[hybrid DFT (HSE06)] C24H38Si2 in P-1: calculated smallest direct gap = 3.65 eV, calculated band-gap energy (incl. SOC) = 3.65 eV
[DFT (r2SCAN)] Rb3ScV2O8 in P-3m1: splitting of the top two valence bands = 0.00 eV
[r2SCAN+U] Cr(OH)F in P212121: energy offset ΔE to the next same-spin valence band = 0.02 eV
[r2SCAN+rVV10] C4H9NO3 in P212121: ΔE_hull = 108 meV/atom, cohesive energy (E_coh) = 4.38 eV per atom, D_calc = 1.54 g/cm^3
[r2SCAN+rVV10] YAuSb in P3m1: occupation n_4d per Y atom = 2.1, occupied Y 4d band centre relative to E_F = -2.73 eV, occupation n_5d per Au atom = 9.6, occupied Au 5d band centre relative to E_F = -5.36 eV, occupation n_5s per Sb atom = 1.6, occupied Sb 5s band centre relative to E_F = -10.16 eV
[DFT (r2SCAN)] CrPd12Cu3 in P4/mmm: net spin moment = 0.0 μB/atom
[DFT (r2SCAN)] LaAgAl2 in R-3m: interband part of Im ε(ω) at a photon energy of 3 eV = 13, interband part of Im ε(ω) at a photon energy of 5 eV = 7.6
[DFT (r2SCAN)] Mg2Ga8Al in P4/mmm: incompressibility = 59 GPa